crystal; symmetry; method; bulk modulus [GPa]
cubic ordered Mg0.75Cd0.25Se; No. 215; r2SCAN meta-GGA; 50
hexagonal Mg14AlBi; No. 187; r2SCAN meta-GGA; 42